crystal; space group; theory; net spin moment [μ_B/atom]
Bi2ScFeO6; R3; DFT (r2SCAN); 0.50